Computed values

Compound  Symmetry  Case  Theory  Remark  Defect formation enthalpy ΔH$_{f}$ [eV]
tetragonal Ga6 Nd1  P4/nbm  neutral missing Ga atom (5-fold site), Ga-rich case, periodic cell with 28 atoms  SevenNet-0 (machine-learned potential)  -  0.01
monoclinic Cd2 S1 Te3 Zn2  Pm  neutral Te antisite on the Cd site (next to 1 S and 3 Te), relative to the pure elements, supercell of 32 atoms  HSE06  doubtful: it includes the strain energy of another functional's geometry  3.44
trigonal C4 Mo2 Si1 Ti1  P3m1  neutral missing Ti atom, relative to the pure elements, supercell of 32 atoms  PBEsol  -  5.78
orthorhombic Pt3 Ru5  Cmm2  neutral missing Pt atom (site 2 of 2), Ru-rich case, periodic cell with 32 atoms  HSE06  doubtful: it includes the strain energy of another functional's geometry  2.09